Simulation summary

| crystal | system | theory | remark | result |
|---|---|---|---|---|
| a-Al2O3 with a surface OH coverage of 7.2 per nm² | reaction O-H* + MoCp2H2 → O-MoH2(C5H5)* + CpH (MoCp2H2 = bis(cyclopentadienyl)dihydridomolybdenum) at a full inhibitor layer of acetic acid (bound by AcOH + OH* → C2H3O2* + H2O; 5.4 per nm²), 1.11 nm² periodic slab, gas held at 10 Pa | transition-state theory on ωB97M-V//r2SCAN+rVV10 | not checked against measurements; one patch of a glass that a learned potential made; the reference layer relaxed to a lower form; the slab has a lower form; with estimated vibrations | log10 of the rate constant of the reaction from the adsorbed state in s⁻¹ (250 °C) -30.3 |
| amorphous indium zinc oxide with an atomic In:Zn ratio of 1:2 | Zn atom (bonded to 5 O; 3.51 Å from the defect) at interstitial H (charge +1; as a hydroxyl; nearest metals Zn at 2.5 Å, In at 2.5 Å, In at 2.7 Å, In at 2.7 Å and In at 2.8 Å) | HSE06 on r2SCAN geometries | such values missed their lab check; a learned potential made the glass | quadrupole coupling C_Q of ⁶⁷Zn 8.0 MHz |
| freestanding HfO2 membrane with (001) faces and 6 cation layers, derived from the tetragonal P42/nmc polymorph | indexed to lattice parameters 3.6, 3.6 and 5.2 Å, peroxo groups on both faces, from 1 added O per 25 Å² cell on each | one-shot HSE06 on r2SCAN+rVV10 orbitals and geometries | not checked against measurements; it may have no barrier to the lower form; only metastable; the k-mesh can miss a band edge | ionisation energy (face with the higher vacuum level) 8.37 eV; ionisation energy (face with the lower vacuum level) 8.26 eV; electron affinity (face with the higher vacuum level) 2.53 eV; electron affinity (face with the lower vacuum level) 2.43 eV; calculated band gap (counting any surface states) 5.83 eV |
| the gas-phase reaction Sn(iPr)(NMe2)3 → Sn(iPr)(NMe2)2 + NMe2 | - | a collision-limit estimate on CCSD(T)//PBE0-D3(BJ) | not checked against measurements | log10 of an upper bound on the high-pressure rate constant in s⁻¹ (200 °C) -7.6; log10 of an upper bound on the high-pressure rate constant in s⁻¹ (300 °C) -2.7; log10 of an upper bound on the high-pressure rate constant in s⁻¹ (400 °C) 0.8 |